Calculated properties

With DFT-PBEsol, we obtain for Cs2ZrBr5I (space group I4mm, no. 107) (+1.6% equibiaxial strain in (100)) a lowest q = 0 optical phonon frequency ν_opt (minus sign if imaginary) of 16.34 cm^-1, an average high-frequency dielectric constant of 3.689 and a static refractive index n(0) averaged over directions of 1.921.

With r²SCAN+D3(BJ)-ATM, we obtain for MgP2O6 (space group P-31m, no. 162) a lowest q = 0 optical phonon frequency ν_opt (minus sign if imaginary) of 295.4 cm^-1, an average high-frequency dielectric constant of 3.047, a static refractive index n(0) averaged over directions of 1.746 and a double refraction (ne − no) of -0.132. In experiments on MgP2O6 (amorphous), the refractive index is 1.4974 (at 546.06 nm, melt-quenched glass).

With PET-OMat-S (machine-learned potential), we obtain for Fe2CuAl3 (space group P4/mmm, no. 123) (-1.5% [110] uniaxial strain) a lowest q = 0 optical phonon frequency ν_opt (minus sign if imaginary) of 136.2 cm^-1.

With SevenNet-l3i5 (machine-learned potential), we obtain for Ca2ScNbO6 (space group R-3, no. 148) (using the Sr2ScNbO6 cell parameters) a lowest q = 0 optical phonon frequency ν_opt (minus sign if imaginary) of -72.70 cm^-1.